We ran HISS+SOC on Y3Sc3P2As3Sb [Cm] and found that its calculated band gap is 0.00 eV. We ran HISS on the (001) facet of hafnium boride (HfB) [Cmcm, #63] (d_slab = 6.4 Å) and found that its calculated band gap is 0.00 eV. Experiment gives bulk HfB (phase not stated) a band gap of 0 eV (a metal, no gap).